ordered Ba₀.₅Sr₀.₅AuP (#25), superlattice period 2 + 2 | DFT (r2SCAN) | calculated density 7.666 g/cm^3 | mean distance to the closest neighbouring atom 2.731 Å | a-axis lattice constant 4.419 Å | cell length b 4.422 Å | unit-cell parameter c 15.10 Å | avg. distance from Sr to its 12 NNs 3.348 Å
ordered Sc₃Si₀.₅Ge₀.₅S₂ (#47), superlattice period 1 + 1 | DFT (r2SCAN) | cell volume per atom 18.8 Å³/atom
NiPtZn₆ (#129), superlattice period 2 + 2 | AM05 (remark: doubtful: it includes the strain energy of another functional's geometry) | ΔEf -0.28 eV/atom
Ti₂CuZn₃ (#166) | DFT (PBEsol) | cell volume per atom 14.1 Å³/atom
BSe, 2D form, double layer, 180° relative rotation, Se facing a hollow of the other layer | N12-SX | computed bandgap 3.35 eV
SrH₂S₂, 2D form, bilayer, 180° twist, H on top of H | HSE06+D3 | E_vac − E_CBM 1.23 eV
RuPtCoNi2Al3 (R3m), 1 + 1 superlattice | DFT-LDA | net magnetic moment μ 0.20 Bohr magnetons per atom
KTiO₃ (#12) | DFT (r2SCAN) (remark: doubtful) | directionally averaged hole effective mass (harmonic mean) 3.365 m_0
Mg₂YGe₂ (#139) | DFT (PBEsol) | mean density of states in a window of roughly ±0.4 eV centred on EF 0.405 states/eV per atom
ordered SrSi₀.₅Ge₀.₅O₃ (#123), superlattice period 1 + 1 | SevenNet-l3i5 (machine-learned potential) | ΔEf -2.44 eV/atom
Hg2CuTi-type Mn₂CoGe | DFT (PBEsol) (remark: doubtful) | ΔEf -0.18 eV/atom
CsGdSe₂ (#166) | MACE-MPA-0+D3(BJ) (machine-learned potential) | bulk modulus B 36 GPa
MnAg₄ZnAl₂ (#123) | DFT (r2SCAN) | net magnetic moment μ 0.48 Bohr magnetons per atom
Ni2Al (I4/mcm) | DFT-LDA | mean density of states in a window of roughly ±0.4 eV centred on EF 0.744 states/eV per atom
ordered PbSe₀.₅S₀.₅ (#166), superlattice period 1 + 1 | DFT (PBEsol) | ΔEf -0.55 eV/atom
MnCoFe₂ (#123), superlattice period 4 + 4 | DFT (PBEsol) | ΔEf 0.04 eV/atom
ordered Mo₀.₅W₀.₅Al₅ (#150), superlattice period 2 + 2 | DFT (r2SCAN) | ΔEf -0.23 eV/atom
La₂MnRh₂ (#71) | PET-OMat-S (machine-learned potential) | Debye temperature from elastic wave velocities 181.1 K
AgGa₃AsPSe₂ (#25), superlattice period 1 + 1 | PET-MAD-S 1.6 (machine-learned potential) | ΔEf -0.49 eV/atom
Sc₄CoZnAlGa (#166), superlattice period 2 + 2 | PBEsol+DMFT | computed bandgap 0.00 eV
ordered Ta₀.₅Nb₀.₅N (#25), superlattice period 1 + 1 | DFT (PBEsol) | ΔEf -1.37 eV/atom
ordered Zn₀.₅Cd₀.₅CN₂ (#166), superlattice period 1 + 1 | BEEF-vdW | effective mass of electrons 0.64 m_0
NaTiS₂ (#164) | hybrid DFT (HSE06) | mean density of states in a window of roughly ±0.4 eV centred on EF 0.430 states/eV per atom
ordered IrSn₀.₅Ge₀.₅ (#164), superlattice period 4 + 4 | DFT (PBEsol) | reflectance (589 nm) 60.06 % | index of refraction n for 589 nm light 2.181 | 589 nm extinction coefficient 3.424 | index of refraction n for 193 nm light 1.748 | 193 nm extinction coefficient 2.574
Ti₂Ni₃ (#63) | hybrid DFT (HSE06) | mean density of states in a window of roughly ±0.4 eV centred on EF 0.455 states/eV per atom
YLuLa₆O₂ (#51), superlattice period 2 + 2 | hybrid DFT (HSE06) | cell volume per atom 27.9 Å³/atom
Sc₂IrNi (#225) | mBEEF | mean density of states in a window of roughly ±0.4 eV centred on EF 0.516 states/eV per atom
Nb₃TaTiMo₂ (#160), superlattice period 1 + 1 | DFT (r2SCAN) | ΔEf -0.08 eV/atom
scheelite-type CaMoO₄ | MS-PBEl | effective mass of electrons 2.78 m_0
AgAuCu₄ (#12), superlattice period 2 + 2 | MACE-MPA-0 (machine-learned potential) | cell volume per atom 14.1 Å³/atom
YSiGe (#191), superlattice period 2 + 2 | DFT (r2SCAN) | ΔEf -0.51 eV/atom
Pt₂AuZn (#123) | PET-MAD-S 1.6 (machine-learned potential) | bulk modulus B 178 GPa